Computed values

## o-Hf0.5Zr0.5O2(100) on a-SiO2, O atom (bonded to 2 Zr at 2.11 to 2.41 Å and 2 Hf at 2.16 to 2.27 Å; 2.2 Å from the defect's centre; 5.1 Å into the orthorhombic Hf0.5Zr0.5O2 from the interface) at an O vacancy (charge +2; 5.9 Å into the orthorhombic Hf0.5Zr0.5O2 from the interface) in a stack
PBEsol ΔSCF on HSE06 geometries results
remark: atoms' shifts narrowly missed their lab check; one small model of the interface; the alloy is an ordered stand-in
O 1s CLS referenced to the mean line inside the orthorhombic Hf0.5Zr0.5O2 without the defect: 0.70 eV
initial-state contribution to the O 1s core-level shift, referenced to the mean line in defect-free orthorhombic Hf0.5Zr0.5O2: 0.79 eV
total minus initial-state O 1s binding-energy shift, both referenced to the average inside orthorhombic Hf0.5Zr0.5O2 without the defect: -0.09 eV

## breaking of the Ta-O bond in a cluster model of Ta2O5, TaO(OH)2-OTaO(OH)2, on reaction with H3PO4 in the aqueous phase, no extra explicit waters, [etchant] = 1 mol/L, route where the incoming group first coordinates the metal
PBE0-D3(BJ)/SMD//B3LYP-D4 results
remark: this method missed its lab check; includes the metal's uptake of water; the metal may hold too few waters; forms with a further bridge, which can be much lower, were left out
G_rel of the reactant complex (RC) at 25 °C, with the infinitely separated reactants set to zero: -24.4 kJ/mol
relative Gibbs energy of TS1 (Ta-O formation, 25 °C, separated reactants taken as zero): -17.7 kJ/mol
relative Gibbs energy of intermediate 1 (bond intact, new group other than H2O on the metal center, 25 °C, separated reactants = 0): -57.2 kJ/mol
ΔG_TS2 relative to the free reactants (Ta-O bond forming, T = 25 °C): -40.1 kJ/mol
G(INT2) − G(separated reactants) at 25 °C (bond intact, new non-aqua ligand on the metal): -74.8 kJ/mol
ΔG(TS3, Ta–O cleavage) vs. separated reactants at 25 °C: -13.3 kJ/mol

## elementary step AlCl3* → AlCl2* + Cl* on Al3Ta(110) (Al termination) with CH3 pre-adsorbed at 8.6 per nm², supercell area of 1.4 nm²
optB88-vdW//rev-vdW-DF2 results
remark: the same calculation in rev-vdW-DF2 missed its lab check on clean surfaces' barriers; an adsorbed state may be short-lived; the layer has a lower arrangement that the search missed; no saddle was found on the path
proposed-path barrier height above the adsorbed initial state: 2.10 eV

## a-In-Zn-O (cation ratio In:Zn = 1:2), O atom (bonded to 2 In and 1 Zn at 1.93 to 2.12 Å), defect-free, melt-quenched sample 7
LAK on r²SCAN geometries results
remark: such values missed their lab check; a learned potential made the glass; the sign means little, as η is near 1
¹⁷O quadrupole coupling constant (C_Q): 4.80 MHz

## amorphous Si44O66 cell representing SiOₓ at x = 1.5, one HF molecule
transition-state theory on rev-vdW-DF2 on r²SCAN+rVV10 geometries results
remark: not checked against measurements; the glass is a bond-switching model; may hold only below about 10^2 Pa; uncertain by an order of magnitude or more; a real film may be far more permeable; in some cells a lower path may be missing
common logarithm of the infinite-dilution permeability in mol m⁻¹ s⁻¹ Pa⁻¹ at T = 25 °C (median of 5 supercells): -19.7

## vacancy-compensated Mg-doped Pca2₁ ZrO2, Mg on 6.25% of cation sites and vacancies on 3.12% of O sites, in-plane lattice fixed to the polar phase's (001) plane at 0% biaxial strain, most stable orientation of this phase, one Zr30Mg2O62 special quasirandom structure
r²SCAN+rVV10 results
remark: not checked against measurements; the polar phase is strongly distorted; the best-oriented polar phase is strongly distorted
relative energy with respect to the ferroelectric Pca2_1 film: -1.9 meV per formula unit

## reaction AlH3(N(CH3)3)* → AlH3* + N(CH3)3* on Al/Ir-terminated IrAl(110) precovered with 9.8 F per nm², supercell area of 1.02 nm²
RPBE//rev-vdW-DF2 results
remark: the layer has a lower arrangement that the search missed; the surface itself rearranges; counts from the reactant's rearranged layer; the search may have missed a lower arrangement of the layer; may include a further rebuilding of the surface; no saddle was found on the path
apparent activation energy along the proposed path, relative to the reactant in the gas phase: -3.33 eV

## (101) face of α-cristobalite SiO2 carrying 2.4 OTMS and 2.4 OH per nm², one impact of a neutral 25 eV Ar atom, incident along the normal, on a line that passes 1.79 Å from H 0.4 Å above the top and 1.19 Å from H 0.1 Å below the top, slab at 0 K
r²SCAN molecular dynamics results
remark: not checked against measurements; a longer run might end differently; one trajectory, not a mean
count of broken slab bonds among the remaining atoms after relaxation: 0.00
count of newly formed bonds among the remaining slab atoms after relaxation: 0.00

## rutile-phase TiO2 containing 3 Sb and 1 Li in place of Ti atoms per 16 formula units, lowest-energy arrangement identified, unstressed, C2, a ≤ b in the ideal rutile setting, single-domain constant-strain response at 0 K
r²SCAN+rVV10 with PBEsol's Born charges and ε∞ results
remark: this method missed its lab check; the rutile cell can't hold a distortion that may lower it; undoped rutile TiO2 comes out much too soft
dielectric constant along b between fields of ±1 MV/cm: 93.9
P(1 MV/cm) − P(0) along b: 8.23 μC cm⁻²
energy stored per unit volume in a 1 MV/cm field parallel to b: 3.64 J/cm³

## amorphous In-Ga oxide (In:Ga = 1:1), In atom (bonded to 4 O; 3.51 Å from the defect) at an O vacancy (charge 0; the missing O was bonded to 1 In and 2 Ga; nearest metals Ga at 1.5 Å, Ga at 1.7 Å, In at 2.3 Å, In at 3.5 Å and In at 3.6 Å)
LAK on r²SCAN geometries results
remark: such values missed their lab check, which had only other elements; a learned potential made the glass
indium-115 quadrupolar coupling C_Q: 315 MHz

## Hf(NMe2)4 adsorbed on hydroxylated tetragonal SrTiO3(001), SrO-ended, with 3.3 OH that bridge two Sr and 3.3 lattice OH per nm², associative (non-dissociative) adsorption at 0.83 nm⁻²
ωB97M-V//r²SCAN+rVV10 results
remark: not checked against measurements; the real surface's reconstruction is left out; the surface is metastable, as it has a lower form; a bond of the surface opens
adsorption energy (negative if bound): -2.32 eV

## gas-phase oxidative addition Ru(chd)(CO)2 + PH3 → RuH(PH2)(chd)(CO)2, chd: 1,3-cyclohexadiene
transition-state theory with Eckart tunneling on PW6B95-D3(BJ)//ωB97X-D3(BJ) results
remark: the same calculation in ωB97M-V missed its lab check on rates; overstated, as the saddle lies below the reactants; may be far slower at low pressure; the pair may be trapped as a complex
log10(k_∞/cm³ molecule⁻¹ s⁻¹) at 100 °C: -9.5
log10(k_∞/cm³ molecule⁻¹ s⁻¹) at 200 °C: -9.9
log10(k_∞/cm³ molecule⁻¹ s⁻¹) at 300 °C: -10.5
log10(k_∞/cm³ molecule⁻¹ s⁻¹) at 400 °C: -11.0

## a-Ga-Zn-O (cation ratio Ga:Zn = 5:1), Ga atom (bonded to 4 O; 3.09 Å from the defect) at an O vacancy (charge +2; the missing O was bonded to 3 Ga; nearest metals Ga at 2.2 Å, Ga at 2.4 Å, Ga at 2.5 Å, Ga at 2.5 Å and Ga at 2.8 Å)
LAK on r²SCAN geometries results
remark: such values missed their lab check; a learned potential made the glass; includes a lasting rearrangement of the glass
⁷¹Ga quadrupole coupling C_Q (eQV_zz/h): 13.9 MHz

## 4H-SiC [P63mc], Cl on C's site next to vanadium (V, which isn't a vacancy) on Si's site, on the quasi-cubic site of C and the quasi-cubic site of Si, net spin 3 μB at charge +1 and 2 μB at charge 0
r2SCAN meta-GGA results
remark: the spin is unsure; from an extrapolated curve; such barriers missed their lab check, and real ones can be far lower
classical hole trapping barrier from configuration-coordinate potential energy curves, defect charge 0 before capture: 1.66 eV

## the aqueous cleavage of the Si-O bond of Si(OH)3-OSO2OH (a cluster model of SiO2 in sulfuric acid) by OH⁻ with N(CH3)4⁺, 3 further explicit waters, etchant at 1 mol/L, its parts already together, associative path
ωB97M-V/C-PCM//B3LYP-D4 results
remark: this method missed its lab check
G_rel of the reactant complex (RC) at 25 °C, with the infinitely separated reactants set to zero: -151.7 kJ/mol
relative Gibbs energy of TS1 (Si-O formation, 25 °C, separated reactants taken as zero): -114.0 kJ/mol
Gibbs free energy change for forming the intermediate adduct from the separated reactants at 25 °C: -111.8 kJ/mol
G_rel of the product complex (25 °C, reference: infinitely separated reactants): -158.7 kJ/mol

## the gas-phase dissociative ionization e⁻ + Cu(nacnac)(PF3) → Cu(nacnac) + PF3⁺ + 2 e⁻, nacnac: N,N'-dimethyl-2,4-pentanediiminato
PBE0-D3(BJ)//ωB97X-D3(BJ) results
remark: not checked against measurements
E_th (thermochemical, 0 K): 12.50 eV

## single Sn adatom on clean TaC(100)
r²SCAN+rVV10 results
remark: this method missed its lab check on metal adatoms
E_ads (vs. isolated atom, negative = bound): -3.617 eV

## cubic indium aluminum arsenide (InAl3As4) [P-43m, no. 215], niobium substituting for indium (Nb_In), atomically ordered alloy
DD-RSH-CAM results
remark: a charge may not be stable
maximum stable charge state, q_max: 2 e
minimum stable charge state: -1 e

## amorphous form of Ga2O3, Ga atom (bonded to 4 O; 3.07 Å from the defect) at an O vacancy (charge +2; the missing O was bonded to 3 Ga; nearest metals Ga at 1.6 Å, Ga at 2.1 Å, Ga at 2.2 Å, Ga at 3.1 Å and Ga at 3.3 Å)
r2SCAN meta-GGA results
remark: not checked against measurements; a learned potential made the glass; includes a lasting rearrangement of the glass; without the cell's charged background, about 0.2 eV higher per unit of positive charge; with the core hole its sign may differ
ΔE_B(Ga 1s, initial state) with respect to the pristine-film Ga average: -0.15 eV
Ga 1s binding energy shift in the initial-state approximation, relative to the same atom without the defect: -0.13 eV

## (111) face of bare aluminum, ordered monolayer of the phosphonic acid C12H27O3P (R-PO(OH)2 → RPO3H* + ½ H2, R = dodecyl), 2-molecule cell, 4.15 molecules/nm²
rev-vdW-DF2 results
number of gauche torsions along the tails, N_g: 0 per cell
mean count of surface attachment bonds: 2 per molecule
average O(molecule)–Al(surface) bond distance: 1.94 Å

## rutile germanium oxide [P4_2/mnm, no. 136], technetium substituting for germanium (Tc_Ge), total magnetic moment 3 μB for q = 0 and 2 μB for q = -1
HSE06 hybrid DFT results
total mass-weighted distortion ΔQ (0/-1): 0.81 amu^½ Å
largest atom displacement on changing charge state, 0/-1: 0.04 Å

## GaP (gallium(III) phosphide), tantalum substituting for gallium (Ta_Ga), lowest-energy structure taken separately for each charge
DD-r²SCAN results
remark: not checked against measurements
diagonal component of the isotropic elastic dipole tensor, P_11 = P_22 = P_33 (charge state 0, positive for lattice expansion): 4.2 eV

## P on Si's site with added H near the interface of HfO2/SiO2 on Si(001), 2.1 Å deep in Si, interface 1, top SiO2/Si(001) interface
HISS results
remark: one site in one model; one charge is only metastable; includes a wider rearrangement of the stack; the same calculation in HSE06 missed its lab check
+2/+1 trap level above the silicon valence band edge: 1.47 eV
+2/0 trap level above the silicon valence band edge: -0.01 eV
+1/0 trap level above the silicon valence band edge: -1.49 eV

## cubic Mo-Al compound Mo3Al [Pm-3n, no. 223], migration of the molybdenum vacancy, native-atom diffusion, not impurity diffusion
r2SCAN meta-GGA results
defect relaxation volume in the ground state: -4.1 Å^3
relaxation volume ΔV_rel at the transition state: -0.1 Å^3